transition-state theory on HSE06-D3(BJ)//r2SCAN+rVV10 gives the reaction [C3H7O]* + MoO2Cl2 → Cl* + [C3H7O]MoO2Cl at a full inhibitor layer of isopropanol (bound by iPrOH + OH* → C3H7O* + H2O; 3.6 per nm²) on amorphous Al2O3 with 7.2 OH/nm² (cell footprint 1.11 nm², gas pressure set to 10 Pa) (remark: not checked against measurements; from a constrained structure, not a true saddle; one patch of a glass that a learned potential made; the constraint may raise the top; the slab has a lower form; the true top may be higher; with estimated vibrations) a log10 of the surface reaction rate constant relative to the adsorbed state, k in s⁻¹, T = 400 °C of 8.7. HSE06 on r2SCAN+rVV10 geometries gives Al0.67Sc0.33N (wurtzite), B content 16.7% of cation sites ((0001) film, in-plane biaxial strain -1%, a single quasi-random Al24Sc16B8N48 configuration, best (lowest) unconstrained path found for reversing P in 48 f.u.) a computed energy gap (at the transition state) of 3.37 eV. GGA-PBEsol predicts that zinc blende Al0.75Sc0.25N with Y on 12.5% of the cation sites (stress-free, one quasi-random Al30Sc12Y6N48 cell) (remark: not checked against measurements) has a total energy difference with respect to the wurtzite phase of 116.7 meV per formula unit. ωB97M-V//ωB97X-D3(BJ) predicts that the gas-phase ion-pair formation e⁻ + Ta(NtBu)(NMe2)2 → Ta(NMe2)2⁺ + NtBu⁻ + e⁻ (remark: not checked against measurements; a ground state's spin is unsure; spin-contaminated) has a thermochemical threshold Eth(0 K) of 11.32 eV. r2SCAN + T-matrix and Boltzmann transport gives I incorporated on the P sublattice in zinc-blende InP (F-43m) (charge state +2, free-carrier scattering neglected) (remark: this method missed its lab check on dopants that give free carriers; the defect's scattering is probably a little low) a defect density required to reduce the lattice thermal conductivity by 10% at 300 K of 8.2e+17 per cm³ and a defect density required to reduce the lattice thermal conductivity by 50% at 300 K of 1.8e+19 per cm³. transition-state theory on optB88-vdW//r2SCAN+rVV10 predicts that the reaction Ru(tmm)(CO)3 → Ru(tmm)(CO)2* + CO* (Ru(tmm)(CO)3 = tricarbonyl(trimethylenemethane)ruthenium) at a full inhibitor layer of 1,2,4-triazole (bound by triazole → C2H2N3* + ½ H2; 5.6 per nm²), less one molecule per cell, on bare (100) face of TiN (cell footprint 1.78 nm², gas pressure set to 10 Pa) (remark: not checked against measurements; a higher saddle may lie on the way; an unconfirmed saddle; its electronic state is in doubt; with estimated vibrations) has a log10 of the net rate per site in s⁻¹ at 150 °C, ignoring competing reactions of -12.2, a log10 of the net rate per site in s⁻¹ at 250 °C, ignoring competing reactions of -10.3 and a log10 of the net rate per site in s⁻¹ at 350 °C, ignoring competing reactions of -9.3. detailed balance with unit sticking on rev-vdW-DF2 predicts that atomic I adsorbed on Al-terminated RuAl(100) (remark: this method missed its lab check on binding energies) has a common logarithm of the desorption rate coefficient k_des in s⁻¹ at 200 °C of -18.8, a common logarithm of the desorption rate coefficient k_des in s⁻¹ at 300 °C of -13.1 and a common logarithm of the desorption rate coefficient k_des in s⁻¹ at 400 °C of -9.1. r²SCAN gives a Ga atom (bonded to 4 O; 3.82 Å from the defect) at interstitial H (charge -1; as a hydroxyl; nearest metals Zn at 2.6 Å, In at 2.7 Å, In at 2.7 Å, Zn at 2.9 Å and In at 2.9 Å) in amorphous indium gallium zinc oxide with an atomic ratio of In:Ga:Zn = 2:1:2 (remark: such values missed their lab check; a learned potential made the glass; it may ionize in a larger cell; metals trap two of the electrons, and in HSE06 such forms are almost never as stable as charge +1) a ⁷¹Ga C_Q of -16.4 MHz and an asymmetry parameter of the nuclear quadrupole interaction of 0.78. RPBE ΔSCF on r2SCAN+rVV10 geometries predicts that a surface Ti atom (bonded to H and 8 Si, and to C and Al of the adsorbate; 0.1 Å above the adsorbate-free surface's top heavy atom) beside intact adsorbed AlMe3 on bare (001) surface of C54-TiSi2 (adsorption density 0.64 nm⁻²) (remark: its lab check passed, but had no case like this; the thin slab distorts; the surface is metastable, as it has a lower form; its calibration, in a metal, may not carry over; a bond of the surface opens) has a BE(Ti 2p3/2) relative to the Fermi edge with single-line experimental calibration of 454.03 eV. HSE gives an O vacancy with added N near the interface of amorphous HfO2 on amorphous InGaZn4O7 (0.9 Å into the amorphous InGaZn4O7 from interface 2) (remark: one site in one model; this method missed its lab check) an isotropic part of the 14N hyperfine tensor at the atom with the largest spin, charge state +4 of 36.5 MHz. ωB97X-D3(BJ) gives gaseous GeEt3⁺ (singlet, cation of: triethylgermanium) a stockholder (Hirshfeld) charge on Ge of 0.68 e and a Hirshfeld partial charge of each Et group of 0.11 e. RPBE//rev-vdW-DF2 predicts that dissociation of adsorbed CN into C* and N* on Ru(10-11) has an Ea from the adsorbed reactant of 1.27 eV. rev-vdW-DF2//r2SCAN+rVV10 gives MoCl5 adsorbed on a full inhibitor layer of trichloro(propyl)silane (bound by Si(nPr)Cl3 → SiC3H7* + 3 Cl*; 2.0 per nm²) on bare Mo(110) (1.54 nm² cell) (remark: not checked against measurements; the inhibitors move aside, over an unknown barrier) an E_ads of the molecule (negative = bound) of -1.73 eV. harmonic transition-state theory on optB88-vdW//rev-vdW-DF2 gives the SiCl2CH3* → CH3* + SiCl2* step on the Ni-terminated (100) facet of δ-Ni2Si, indexed with b < a < c (remark: the same calculation in rev-vdW-DF2 missed its lab check on barriers) a log10 kf(200 °C) in s⁻¹ of 3.7, a log10 kf(300 °C) in s⁻¹ of 5.2, a log10 kf(400 °C) in s⁻¹ of 6.3 and a lg(k_rev/s⁻¹) at 300 °C, site-normalised, unit coverages of 9.9. harmonic transition-state theory on RPBE//rev-vdW-DF2 predicts that removal of the CH3NC(CH3)NCH2 ligand from adsorbed Ni(CH3NC(CH3)NCH2) on Ni(111) to form Ni* + CH3NC(CH3)NCH2* has a log10 kf(200 °C) in s⁻¹ of 4.5, a log10 kf(300 °C) in s⁻¹ of 5.9, a log10 kf(400 °C) in s⁻¹ of 6.8 and a lg(k_rev/s⁻¹) at 300 °C, site-normalised, unit coverages of 9.5. transition-state theory on optB88-vdW//r2SCAN+rVV10 gives the reaction Ru(tmm)(CO)3 → Ru(tmm)(CO)2* + CO (Ru(tmm)(CO)3 = tricarbonyl(trimethylenemethane)ruthenium) at a full inhibitor layer of (3-aminopropyl)triethoxysilane (bound by APTES + H* → SiC7H18NO2* + C2H6O; 1.4 per nm²) on amorphous SiO2 with 4.1 OH/nm² (cell footprint 1.45 nm², gas pressure set to 10 Pa) (remark: not checked against measurements; from a constrained structure, not a true saddle; one patch of a glass that a learned potential made; other bonds change too; the slab has a lower form; with estimated vibrations) a log10 of the net rate per site in s⁻¹ at 150 °C, ignoring competing reactions of -18.1, a log10 of the net rate per site in s⁻¹ at 250 °C, ignoring competing reactions of -15.0 and a log10 of the net rate per site in s⁻¹ at 350 °C, ignoring competing reactions of -12.8. HSE gives interstitial Cu in rhombohedral GeTe (remark: a lower state may be missing; this method missed its lab check) a highest stable charge q of 1 e and a lowest thermodynamically stable charge state of 0.00 e. harmonic transition-state theory on r2SCAN+rVV10//rev-vdW-DF2 predicts that C2H2* → 2 CH* on N-precovered Rh(111) (4.0 N/nm²) (supercell area of 1.01 nm²) (remark: the same calculation in rev-vdW-DF2 missed its lab check on clean surfaces' barriers; the saddle has no imaginary mode on a rigid slab; any barrier to entering the layer is left out; DFT didn't follow the whole path; the slab's lower magnetic state isn't used) has a log10(reaction probability per collision from the gas) at 300 °C, site blocking by the layer ignored of 0.0. PBEsol at r2SCAN's lattice gives a complex of interstitial H and interstitial F in wurtzite GaN (charge 0, Cs symmetry, local vibrational mode: the 3rd highest of 8, a bend or wag of H across its bond to N) (remark: may lie within the host's longitudinal optical band) a harmonic wavenumber of 754 cm^-1. PBE0-D3(BJ)/SMD//B3LYP-D4 predicts that the aqueous cleavage of the B-O bond of B(OH)2-OSi(OH)3 (a cluster model of borosilicate glass) by acetic acid (1 M etchant, 3 more waters treated explicitly, associative channel) (remark: this method missed its lab check; the change with temperature is unreliable) has a log10 of the Eyring rate constant per bond (s⁻¹) at 80 °C and 1 M etchant of 2.0. r²SCAN predicts that a Ga atom (neighbours O at 1.87, 1.87 and 1.88 Å; H at 1.57 Å; nearest metal Zn at 2.94 Å; 1.57 Å from the defect) at an O vacancy holding one H (charge -1; as H on metal; the missing O was bonded to 2 In and 1 Ga; nearest metals In at 1.9 Å, Ga at 1.9 Å, In at 2.1 Å, Zn at 3.9 Å and Zn at 3.9 Å) in low-density non-crystalline InGaZnO4 (mass density 5.53 g/cm³) (remark: such values missed their lab check; a learned potential made the glass; metals trap two of the electrons, and in HSE06 such forms are almost never as stable as charge +1; the sign means little, as η is near 1) has a ⁷¹Ga C_Q of -18.0 MHz and an asymmetry parameter of the nuclear quadrupole interaction of 0.95. ωB97M-V//PBE0-D3(BJ) predicts that the gas-phase reaction Hf(CF3)(NMe2)3 → Hf(CF3)(NMe2)2 + NMe2 (remark: not checked against measurements; a species has a lower, rearranged form) has a bond dissociation enthalpy (BDE) at 298 K of 418.4 kJ mol⁻¹, a reaction Gibbs free energy at 298 K and 1 bar of 357 kJ mol⁻¹, a reaction Gibbs free energy at 500 K and 1 bar of 314 kJ mol⁻¹ and a reaction Gibbs free energy at 700 K and 1 bar of 273 kJ mol⁻¹. rev-vdW-DF2 gives C on S's site beside a vacancy of S across the layer in free-standing monolayer 2H-MoS2 (remark: a lower bound, as the guest's own compounds aren't counted; not checked against measurements) a formation energy for q = 0, Mo-rich, with μ_C set by graphite of 2.76 eV and a formation energy for q = 0, S-rich, with μ_C set by graphite of 5.44 eV. HSE06 on r2SCAN geometries gives an O atom (bonded to 2 In, 1 Ga and 1 Zn; 2.83 Å from the defect) at an O vacancy holding two H (charge +2; as one H on metal and a hydroxyl; the missing O was bonded to 2 In and 1 Zn; nearest metals In at 1.9 Å, Zn at 2.3 Å, In at 2.6 Å, Ga at 2.9 Å and Ga at 3.3 Å) in amorphous indium gallium zinc oxide with an atomic ratio of In:Ga:Zn = 3:2:1 (remark: such values missed their lab check; a learned potential made the glass) an electric quadrupole coupling constant C_Q of the O-17 nucleus of 2.31 MHz.